Simulation summary

wurtzite AlN (P63mc), B on Al's site next to Li on Al's site, charge -1, spin 1/2, about C1 symmetry, nucleus: N with 1 B at 1.60 Å and 2 Al at 1.95 to 1.96 Å, with the most spin
functional: r²SCAN on HSE06 geometries
quadrupole coupling eQVzz/h of ¹⁴N: 4.55 MHz
net spin on the atom (in its Voronoi cell): 0.747 electrons

BN (F-43m), Mg_B-Mg_B pair, charge 0, spin 1, about C2v symmetry, nucleus: N with 3 B at 1.50 to 1.51 Å and 1 Mg at 1.81 Å, 3.05 Å from the atom with the most spin, mean of 4 alike
functional: r²SCAN on HSE06 geometries
remark: probably depends on the cell's size
quadrupole coupling eQVzz/h of ¹⁴N: -2.73 MHz
net spin on the atom (in its Voronoi cell): 0.071 electrons

alpha-quartz GeO2 (P3_121), N_O-N_O pair, charge +1, spin 1/2, about C1 symmetry, nucleus: N with 1 N at 1.35 Å and 2 Ge at 1.95 to 1.96 Å, part of the defect and with the most spin
functional: r²SCAN on HSE06 geometries
quadrupole coupling eQVzz/h of ¹⁴N: 3.41 MHz
net spin on the atom (in its Voronoi cell): 0.484 electrons

sinoite (Si2N2O), Al_Si-N_O pair, charge 0, spin 1, about C1 symmetry, nucleus: N with 2 Si at 1.69 Å and 1 Al at 1.79 Å, 2.89 Å from the atom with the most spin, mean of 2 alike
functional: DD-PBE0 on HSE06 geometries
remark: the sign means little, as η is near 1
quadrupole coupling eQVzz/h of ¹⁴N: -1.35 MHz

GaN, Fe_Ga-S_N pair, charge 0, spin 2, about Cs symmetry, nucleus: N with 4 Ga at 1.96 to 1.97 Å, 2.8 Å from the atom with the most spin
functional: r²SCAN on HSE06 geometries
quadrupole coupling eQVzz/h of ¹⁴N: 0.15 MHz
net spin on the atom (in its Voronoi cell): 0.029 electrons

beta-Si3N4 (P63/m), Al on Si's site next to Mg on Si's site, charge 0, spin 1/2, about C1 symmetry, nucleus: N with 2 Si at 1.73 Å and 1 Mg at 2.05 Å, with the most spin
functional: r²SCAN on HSE06 geometries
quadrupole coupling eQVzz/h of ¹⁴N: 2.72 MHz
net spin on the atom (in its Voronoi cell): 0.516 electrons

4H-SiC, Cl_C-N_C pair, 4H polytype, charge -1, spin 1/2, on the hexagonal site of C and the hexagonal site of C, about C1 symmetry, nucleus: N with 3 Si at 1.75 to 1.78 Å, part of the defect, 3.54 Å from the atom with the most spin
functional: r²SCAN on HSE06 geometries
quadrupole coupling eQVzz/h of ¹⁴N: -2.07 MHz
net spin on the atom (in its Voronoi cell): 0.003 electrons

anatase TiO2 (I4_1/amd), N_O-Y_Ti pair, charge -1, spin 1/2, about C2v symmetry, nucleus: N with 2 Ti at 1.97 Å and 1 Y at 2.34 Å, part of the defect and with the most spin
functional: r²SCAN on HSE06 geometries
remark: this charge is never the stable one
quadrupole coupling eQVzz/h of ¹⁴N: 5.64 MHz
net spin on the atom (in its Voronoi cell): 0.841 electrons

GaAs, Ga_As-N_As pair, charge +1, spin 1/2, about C1 symmetry, nucleus: N with 4 Ga at 2.03 to 2.07 Å, part of the defect, 3.99 Å from the atom with the most spin
functional: r²SCAN on HSE06 geometries
quadrupole coupling eQVzz/h of ¹⁴N: -0.24 MHz
net spin on the atom (in its Voronoi cell): 0.003 electrons